At the HSE06 on r2SCAN geometries level, an O atom (bonded to 3 Ga; 3.04 Å from the defect) at interstitial H (charge -1; as H on metal; nearest metals Ga at 1.5 Å, Ga at 2.7 Å, Ga at 2.8 Å, Ga at 3.2 Å and Zn at 3.4 Å) in non-crystalline Ga-Zn oxide of metal composition Ga:Zn = 5:1 (remark: such values missed their lab check; a learned potential made the glass; usually not the lowest form at this charge) shows a NQCC C_Q for ¹⁷O of 5.77 MHz.
According to HISS, interstitial F atom in the vicinity of the a-HfO2/a-InGaZn4O7 interface (0.4 Å into amorphous InGaZn4O7 from interface 2, bonded to 2 Hf at charge +1 and to 1 Hf at charge -1, E_F at the VBM of amorphous InGaZn4O7, F2 molecule reference) (remark: one site in one model; its depth differs with its charge; not checked against measurements) has an E_form(q = -1) of 0.62 eV.
At the r2SCAN+rVV10 level, the band of the rock of CH3 bonded to Si (mixed with the motion of the slab's own bonds; the highest in wavenumber of 3 such; 4 modes per cell) at the reacting site before the step O-H* + HfCl4 → O-HfCl3* + HCl on α-cristobalite SiO2(101) with 2.4 OSiMe3 and 2.4 OH per nm² (1.6 nm² cell) (remark: not checked against measurements; one of several forms of this termination; less sure, as it couples to atoms that were held) shows an I_IR per cell (E ⊥ surface) of 44 km/mol.
According to harmonic transition-state theory on RPBE//rev-vdW-DF2, the reaction Hf(NH2)Cp2Cl2* → HfCp2Cl2* + NH2* on Hf/N-terminated HfN(100) (remark: an adsorbate's ring lies on the surface, and has nearly left its metal) has a decadic logarithm of the forward rate coefficient in s⁻¹ at 200 °C of 4.0, a decadic logarithm of the forward rate coefficient in s⁻¹ at 300 °C of 5.6 and a decadic logarithm of the forward rate coefficient in s⁻¹ at 400 °C of 6.7.
At the HSE06 on r2SCAN geometries level, a Ga atom (bonded to 6 O; 3.55 Å from the defect) at an O vacancy (charge +2; the missing O was bonded to 2 In and 1 Ga; nearest metals In at 2.2 Å, In at 2.2 Å, Ga at 2.9 Å, In at 3.1 Å and Ga at 3.2 Å) in non-crystalline In-Ga oxide of metal composition In:Ga = 2:1 (remark: such values missed their lab check; a learned potential made the glass) shows a ⁷¹Ga quadrupolar coupling constant C_Q of 19.0 MHz.
At the PBEsol on HSE06 geometries level, F on C's site next to Sc on Si's site in 4H-SiC (P63mc) (4H polytype, charge -1, spin 1/2, on the hexagonal site of Si and the quasi-cubic site of C, about Cs symmetry, nucleus: C with 4 Si at 1.88 to 1.94 Å, 3.46 Å from the atom with the most spin, mean of 2 alike) shows an A_iso(¹³C) of 35.5 MHz, a ¹³C anisotropic hyperfine parameter b (A∥ = a + 2b) of 3.04 MHz and a N↑ − N↓ in the atom's Voronoi cell of 0.043 electrons.
At the r2SCAN+rVV10 level, one O atom on a suspended h-BN monolayer with a N-centred tetravacancy (the N and its three nearest neighbours removed) (atom at the site where it lands) (remark: bonds of the sheet break open) shows an out-of-plane distance from the sheet's midplane of 0.45 angstrom, a Bader charge q on the O atom of -0.37 e, a magnetic moment on O within the projector augmented-wave sphere of 0.00 Bohr magnetons, a minimum guest-to-sheet oxygen–nitrogen distance r_min of 1.44 angstrom, a max. atomic displacement (sheet) of 0.33 angstrom and a total magnetic moment of 0.00 Bohr magnetons.
According to r2SCAN+rVV10, a gain peak (mostly the C-H stretch of CH3 bonded to N; the highest in wavenumber of 3 such) in the infrared difference spectrum (after less before, reacting groups only, field normal to the surface, 20 cm-1 line width) of the step Ti(NMe2)4 → Ti(NMe2)3* + NMe2* on Ru(0001) covered by a quarter monolayer of hcp-hollow O in a (2×2) structure (1.0 nm² surface cell) (remark: such values missed their lab check in r2SCAN+rVV10; the product may have lower forms) has a band position (harmonic approximation) of 2978 cm^-1.
At the HSE06 level, a hafnium-on-gallium substitution (Hf(Ga)) in zinc-blende gallium phosphide (charge -1, spin 1, about C3v symmetry, nucleus: Ga with 4 P at 2.34 to 2.37 Å, 3.89 Å from the atom with the most spin, mean of 6 alike) (remark: the isotropic part lacks core polarization) shows a gallium-69 hyperfine parameter along the principal axis of weakest coupling of 153 MHz, an intermediate-magnitude principal value of the ⁶⁹Ga hyperfine tensor of 154 MHz and a largest-magnitude principal value of the ⁶⁹Ga hyperfine tensor of 160 MHz.
According to TASK on r2SCAN geometries, InAs (F-43m) with Sn on 3.12% of the As sites (5.6×10²⁰ cm⁻³) (periodic array of neutral dopants, at the undoped r2SCAN+rVV10 lattice, no spin-orbit coupling) (remark: the same calculation in HSE06 missed its lab check) has a theoretical hole-induced band gap change in the pristine host (jellium model, equal carrier density) of 0.012 eV, a shift of the absorption edge to higher energy in the dopant-free host with the same number of holes in jellium of 0.376 eV, an optical mass of the pristine host at the same hole density with compensating jellium of 0.462 m_e and an unscreened ħω_p (undoped host, same hole concentration in jellium) of 1.29 eV.
According to HSE06, the silicon-scandium pair (Si(Al)–Sc(Al)) in wurtzite aluminum nitride (P63mc) (charge 0, spin 1/2, about C1 symmetry, nucleus: Al with 4 N at 1.87 to 1.94 Å, 2.97 Å from the atom with the most spin) (remark: the isotropic part lacks core polarization) has an aluminum-27 A-tensor principal value closest to zero of -6.20 MHz, an intermediate-magnitude principal value of the ²⁷Al hyperfine tensor of -6.38 MHz and a largest-magnitude principal value of the ²⁷Al hyperfine tensor of 13.3 MHz.
According to PBEsol ΔSCF on r2SCAN geometries, an N atom (bonded to 6 Ta at 2.19 to 2.32 Å; 3.2 Å from the defect's centre; 2.2 Å into the electrode from the electrode's outer plane) at an N vacancy (4.4 Å into the electrode from the electrode's outer plane) in a stack of TaN(001)/a-SiO2/TaN(001) MIM structure with 4.0 added oxygen atoms per nm² (remark: atoms' shifts narrowly missed their lab check; one small model of the interface) has an E_B(N 1s, with defect) − E_B(N 1s, same atom without defect) of -0.52 eV, a N 1s chemical shift due to initial-state effects, relative to the same atom in the defect-free system of -0.45 eV and a contribution of final-state screening to the nitrogen 1s XPS shift compared with the same atom without the defect of -0.07 eV.